{"compound": "CHf2N2Ti(11-20) slab", "space_group": "P3m1", "system": "thickness t = 9.5 Å", "method": "rev-vdW-DF2", "remark": "doubtful: it includes the strain energy of another functional's geometry", "surface energy per unit area [J m-2]": 3.40}
{"compound": "rock-salt KBr", "space_group": "Fm-3m", "method": "HSE03", "calculated bandgap [eV]": 5.44, "measured": "band gap = 7.4 eV (rock salt, mostly low-temperature values)"}
{"compound": "InGa2Al2P5", "space_group": "R3m", "system": "(11-20) surface, 5.9 Å film", "method": "DFT (PBEsol)", "surface energy per unit area [J m-2]": 0.90}
{"compound": "3R-MoSSe", "system": "two-dimensional crystal, number of layers: 3", "method": "HSE06 hybrid DFT", "calculated smallest direct gap [eV]": 0.665}
{"compound": "CdHgS2", "space_group": "P3m1", "system": "neutral S interstitial (S_i), 36 atoms per supercell, pure elements as reference", "method": "MACE-MPA-0+D3(BJ) (machine-learned potential)", "defect formation energy [eV]": 0.93}
{"compound": "Al5As3Sb2", "space_group": "C2", "system": "Te substituting for Sb, 1 in 6", "method": "PET-OMAD-S (machine-learned potential)", "energy of substitution [eV]": -0.41}
{"compound": "InGa2PAs2", "space_group": "P3m1", "system": "Se substituting for As (next to 1 Ga and 3 In), 12.5% Se", "method": "PBE+D3(BJ)", "calculated largest gap near E_F [eV]": 0.253, "calculated energy of the lowest unoccupied state relative to the highest occupied state [eV]": 0.000}
{"compound": "Cl2Sr", "system": "(010)-oriented film, ≈13 Å thick, Cl → I substitution at the outermost Cl sites", "method": "LAK", "calculated smallest direct gap [eV]": 4.225}